amorphous Si₄₀N₄₀O₂₀, vacancy on the oxygen site (VO), mean of the individual site values by HSE06 hybrid DFT (remark: this method missed its lab check in oxides; a learned potential made the glass; only 4 of 12 sites gave a value) -> vertical transition level (0 → -1) relative to the valence band maximum 4.86 eV, vertical trap depth below the conduction band edge for q = 0 → -1 -0.26 eV
amorphous La₄₀O₆₀, gold substitutional on lanthanum (AuLa), mean of the individual site values by HSE06 hybrid DFT (remark: this method missed its lab check; a learned potential made the glass) -> vertical transition level (+1 → 0) relative to the valence band maximum 2.08 eV, vertical trap depth below the conduction band edge for q = +1 → 0 2.68 eV, vertical transition level (0 → -1) relative to the valence band maximum 4.21 eV, vertical trap depth below the conduction band edge for q = 0 → -1 0.53 eV, vertical transition level (-1 → 0) relative to the valence band maximum 0.32 eV, vertical trap depth below the conduction band edge for q = -1 → 0 4.45 eV
amorphous Si₃₆.₃₆O₄₅.₄₅N₁₈.₁₈, fluorine substitutional on oxygen (FO), mean of the individual site values by HSE06 hybrid DFT (remark: this method missed its lab check in oxides; a learned potential made the glass; HSE06 spreads holes too much in silica; only 2 of 6 sites gave a value) -> vertical transition level (+1 → 0) relative to the valence band maximum 5.19 eV, vertical trap depth below the conduction band edge for q = +1 → 0 0.58 eV
amorphous Si₃₃.₃₃O₆₆.₆₇, interstitial hydrogen atom (Hᵢ), mean of the individual site values by HSE06 hybrid DFT (remark: this method missed its lab check; a learned potential made the glass; HSE06 spreads holes too much in silica; often inside a band) -> vertical transition level (0 → +1) relative to the valence band maximum -0.92 eV, vertical trap depth below the conduction band edge for q = 0 → +1 8.42 eV